First-principles data

- pristine Ge(100) in the p(2×2) buckled-dimer reconstruction after an uptake of 7.8 F atoms nm⁻², recoil ejection of F from the surface, PKA: outermost F with 1 F–Ge bond to the surface, direction: outward normal, cell: 1.28 nm², temperature: 0 K: r²SCAN length of the F-Ge bond anchoring it to the surface prior to recoil 1.74 angstrom, atoms-in-molecules (AIM) charge on the kicked F before the impulse -0.64 e